{"compound": "Ru2CoSn intermetallic", "space_group": "#221", "method": "DFT (PBEsol)", "magnetization M [Bohr magnetons per atom]": 0.70}